With TPSS, we obtain for Mg2MoSe8W (P2) (remark: doubtful: it includes the strain energy of another functional's geometry) an enthalpy of mixing ΔH_mix from the P2/c end members MgMoSe4 and MgWSe4 of -0.308 meV per atom.